Relaxed structures from a DFT study of the aqueous cleavage of the Ge-Ge bond of GeH(GeH3)2-GeH3 (a cluster model of germanium) by acid hydrolysis with H3O⁺; 3 further explicit waters

They can include metastable forms and fragments. Learned potentials proposed many of the starting structures.

The reactants' complex (4 Ge, 19 H and 4 O atoms, charge +1, singlet), relaxed in B3LYP-D4 in a continuum of water:
27
pbc="F F F"
Ge 0.55 2.581 0.113
Ge -0.018 0.588 -1.17
Ge -0.934 1.246 -3.333
Ge 1.902 -0.876 -1.517
O -0.717 -1.452 2.364
O -2.336 0.538 2.094
O -0.993 -3.02 0.334
O 1.671 -0.503 2.383
H -0.72 3.39 0.454
H 1.255 2.239 1.445
H 1.5 3.489 -0.696
H -1.106 -0.198 -0.406
H -2.179 2.142 -3.161
H -1.343 0.01 -4.162
H 0.118 2.037 -4.139
H 1.426 -2.301 -1.878
H 2.794 -0.986 -0.26
H 2.784 -0.35 -2.668
H -0.819 -2.067 1.554
H -1.359 -0.663 2.257
H 0.238 -1.078 2.36
H -2.273 1.172 2.826
H -2.082 1.041 1.301
H -0.633 -3.907 0.501
H -0.501 -2.689 -0.437
H 1.615 0.456 2.23
H 2.161 -0.839 1.612

The products' complex (4 Ge, 19 H and 4 O atoms, charge +1, singlet), relaxed in B3LYP-D4 in a continuum of water:
27
pbc="F F F"
Ge -2.986 0.588 -0.229
Ge -1.263 0.567 -1.961
Ge -0.535 -1.566 -2.898
Ge -0.332 -1.526 2.07
O 2.598 0.664 1.82
O 2.36 -0.24 -0.783
O 0.292 2.112 1.287
O 0.322 1.276 -1.131
H -2.643 1.649 0.83
H -4.327 0.938 -0.901
H -3.085 -0.796 0.43
H -1.485 1.653 -3.033
H -0.371 -2.602 -1.775
H 0.8 -1.373 -3.639
H -1.617 -2.034 -3.887
H 1.028 -1.828 2.73
H -1.243 -2.761 2.197
H -0.988 -0.332 2.784
H 2.579 0.028 0.142
H 2.517 -0.043 2.482
H 3.387 1.167 2.079
H 0.221 1.645 -0.176
H 3.13 0.011 -1.317
H 1.089 1.625 1.606
H -0.457 1.719 1.764
H 1.13 0.646 -1.08
H -0.123 -1.189 0.589

An intermediate (4 Ge, 19 H and 4 O atoms, charge +1, singlet), relaxed in B3LYP-D4 in a continuum of water:
27
pbc="F F F"
Ge -3.126 1.349 -0.922
Ge -1.664 -0.341 -1.913
Ge 0.318 0.215 -3.235
Ge -0.976 -1.827 0.809
O 2.389 -1.246 2.449
O 2.292 -0.477 -0.192
O 1.066 1.066 3.14
O 0.819 1.736 0.49
H -3.934 1.975 -2.069
H -4.051 0.668 0.097
H -2.24 2.404 -0.242
H -2.345 -1.671 -2.284
H -0.168 0.397 -4.683
H 1.309 -0.953 -3.134
H 0.923 1.514 -2.69
H -0.701 -0.8 1.9
H 0.116 -2.856 0.534
H -2.41 -2.342 0.73
H 2.362 -0.855 0.72
H 3.285 -1.251 2.819
H 1.967 -0.423 2.8
H 1.281 0.935 0.139
H 1.844 -1.155 -0.72
H 1.598 1.746 3.58
H 0.94 1.394 2.214
H -0.098 1.656 0.187
H -0.796 -0.859 -0.523
